r2SCAN+rVV10 predicts that tetragonal RbBa$_2$BiO (P4/mmm) has a conduction-band density-of-states effective mass of 0.26 m₀, a N$_c$ at 300 K of 3.3e+18 per cm³, an energy separation between the two lowest conduction bands of 0.68 eV, a m$_h$* of 0.31 m₀, a hole density-of-states effective mass of 0.52 m₀ and a valence-band effective DOS at 300 K of 9.5e+18 per cm³.